Within RPBE-D3//r2SCAN+rVV10, pyridine adsorbed on α-cristobalite SiO2(101) with 2.4 OSiMe3 and 2.4 OH per nm² (molecular adsorbate, areal density 0.61 nm⁻²) (remark: not checked against measurements; one of several forms of this termination) is found to have an E_ads (negative for stable adsorption) of -0.73 eV.
Within RPA+rSE@PBEsol//r2SCAN+rVV10, acetic acid adsorbed on hydroxylated α-Al2O3(0001), with 15.3 bridging OH per nm² (coverage 0.73 per nm², intact) (remark: not checked against measurements) is found to have an E_ads (negative for stable adsorption) of -0.93 eV.
NH3 adsorbed on amorphous HfO2 with 6.7 OH per nm² (coverage 0.84 per nm², intact) was studied in HSE06-D3//r2SCAN+rVV10 (remark: not checked against measurements; one small patch, and a learned potential made the glass), where its E_ads (negative for stable adsorption) equals -1.03 eV.
Within HSE06-D3//r2SCAN+rVV10, SiH(NMe2)3 adsorbed on Si(100)-(2×1), with one Cl on each dimer atom (coverage 0.85 per nm², intact) (remark: not checked against measurements; the gap nearly closes, so it's sensitive to the cell and method) is found to have an E_ads (negative for stable adsorption) of -0.55 eV.